Computed values

crystal	space group	case	theory	remark	result
LiO<sub>4</sub>I	I4<sub>1</sub>/a	two-dimensional structure, 4 layers	PBE+D3(BJ)	-	ionization potential 8.4 eV
TiSi2TaC4	P3m1	Pb substituting for Ti, 1 in 4	RPBE	-	density of states within about 0.4 eV of the Fermi level 0.230 states/eV per atom
Na<sub>2</sub>HCl (11-20) surface	R-3m	5.6 Å film	PBE	doubtful: it includes the strain energy of another functional's geometry	surface energy 0.3 J/m²
3R-MoSSe	R3m	two-dimensional structure, 5 layers	LDA	doubtful	work function 5.9 eV